Computed values

Calculations on a Ga atom (bonded to 5 O; to 4 O without the defect; 2.53 Å from the defect) (the lower in coupling of 2 such) at interstitial H (charge -1; as a hydroxyl; nearest metals Ga at 2.5 Å, Ga at 2.5 Å, Ga at 2.8 Å, Ga at 2.9 Å and In at 3.0 Å) in InGaZnO4 in the amorphous phase with r2SCAN (remark: such values missed their lab check; a learned potential made the glass; metals trap two of the electrons, and in HSE06 such forms are almost never as stable as charge +1; includes a lasting rearrangement of the glass) yield a quadrupole coupling C_Q of ⁷¹Ga of 11.5 MHz and a field-gradient asymmetry η of 0.71.